Compound; Case; Method; Remark; Result
SiO2/4H-SiC(11-20); "Si atom (bonded to 2 O at 1.65 to 1.66 Å, 1 C at 1.89 Å and 1 Si at 2.33 Å; 1.6 Å from the defect's centre; 0.7 Å into the amorphous SiO2 from the interface) at an O vacancy (charge 0; 2.0 Å into the amorphous SiO2 from the interface) in a stack"; PBEsol ΔSCF on HSE06 geometries; "atoms' shifts narrowly missed their lab check; one small model of the interface; the frozen core made Si's shifts 12% too large in test molecules; includes this model's interface dipole"; "ΔE_B(Si 2p) relative to the mean E_B inside the 4H-SiC without the defect 0.76 eV; initial-state component of the Si 2p binding-energy shift, referenced to the average peak position inside pristine 4H-SiC 0.34 eV; total minus initial-state Si 2p core-level shift, both referenced to the mean line inside defect-free 4H-SiC 0.42 eV"
(001)Si/SiO2 structure (model no. 3); "Si atom (bonded to 4 Si at 2.43 to 2.51 Å; 1.8 Å from the defect's centre; 3.4 Å into the Si from the interface) at a Si vacancy with added H (charge 0; spin moment 1 μB; 3.0 Å into the Si from the interface) in a stack"; HSE06 ΔSCF; "atoms' shifts narrowly missed their lab check; one small model of the interface; the mean of any spin-split line; atoms move off their sites; the frozen core made Si's shifts 12% too large in test molecules"; BE(Si 2p) − mean BE(Si 2p inside defect-free Si) 0.25 eV